strontium scandium boride (SrSc₁₇B₃₆) (R-3m), (10-11) surface | DFT (r2SCAN) | surface energy γ 2.46 J m⁻²
Ga15BN16 (Im-3m), (411) surface | DFT (r2SCAN) (remark: perhaps lowered by a distortion) | surface energy γ 0.62 J m⁻²
Nb-Re compound Nb₄Re (R-3m), (11-20) surface | DFT (r2SCAN) | surface energy γ 2.59 J m⁻²
Zn2V2O7 (Fd-3m), (211) surface | DFT (r2SCAN) | surface energy γ 0.20 J m⁻²
barium bismuth magnesium oxide (Ba₄Bi₃MgO₁₂) (Im-3m), (321) surface | DFT (r2SCAN) | surface energy γ 0.90 J m⁻²
antiperovskite La3AlN (Pm-3m), (110) surface | r2SCAN+rVV10 | surface energy γ 1.14 J m⁻²
La-Au compound LaAu₃ (P6₃/mmc), (30-31) surface | DFT (r2SCAN) | surface energy γ 0.80 J m⁻²
monoclinic lithium metavanadate (C2/c), (110) surface | DFT (r2SCAN) | surface energy γ 0.34 J m⁻²
palladosilicide (palladium silicide), (10-10) surface | DFT (PBEsol) | surface energy γ 1.73 J m⁻²
Ce₃S₂Si (Immm), (105) surface | r2SCAN+rVV10 | surface energy γ 0.96 J m⁻²
Fe-Co compound Fe₁₁Co₅ (P4/mmm), (100) surface | DFT (r2SCAN) | surface energy γ 2.84 J m⁻²
rubidium tungsten nitride (Rb₃W₂N₅) (I4₁), (121) surface | DFT (r2SCAN) (remark: may be polar) | surface energy γ 0.78 J m⁻²
rutile (titanium dioxide), (110) surface | r2SCAN+U+rVV10 | surface energy γ 1.07 J m⁻² [measured: TiO2 (rutile, P42/mnm): mean surface energy 2.2 J/m² (calorimetry)]
barium strontium tantalum oxide (BaSr₇Ta₁₆O₄₈) (Cm), (001) surface | DFT (r2SCAN) | surface energy γ 1.29 J m⁻²
Ca7BiZr8(BO3)16 (P-1), (111) surface | DFT (r2SCAN) (remark: may be polar) | surface energy γ 0.72 J m⁻²
lanthanum bismuth oxide (La₃Bi₃O₁₁) (Pn-3), (111) surface | DFT (r2SCAN) | surface energy γ 0.41 J m⁻²
Mn3Pt (P63/mmc), (10-12) surface | DFT (r2SCAN) | surface energy γ 1.74 J m⁻²
Fe₄MgMn₄O₂₄Sr₇ (R3m), (12-32) surface | DFT (r2SCAN) (remark: perhaps lowered by a distortion) | surface energy γ 1.08 J m⁻²
pyrochlore Lu₂O₇Ru₂, (111) surface | DFT (r2SCAN) (remark: may be polar) | surface energy γ 1.35 J m⁻²
niobium nickel silicide (Nb₄NiSi) (P4/mcc), (111) surface, without spin polarization | DFT (r2SCAN) | surface energy γ 2.63 J m⁻²
calcium palladium arsenide (Ca₂Pd₄As₃) (I-4m2), (107) surface | DFT (r2SCAN) | surface energy γ 0.90 J m⁻²
strontium metatantalate (Pnma), (101) surface | r2SCAN+rVV10 | surface energy γ 1.28 J m⁻²
spinel magnesium gallate, (110) surface | DFT (r2SCAN) | surface energy γ 1.67 J m⁻²
CaGeO₅Sn (P-1), (110) surface | DFT (r2SCAN) | surface energy γ 0.86 J m⁻²